Ba₂Cu₂VF₁₂ (P1̄)
functional: r2SCAN+U
average Bader volume of Ba: 23.6 Å³
average Bader volume of Cu: 8.7 Å³
average Bader volume of V: 6.4 Å³
average Bader volume of F: 13.2 Å³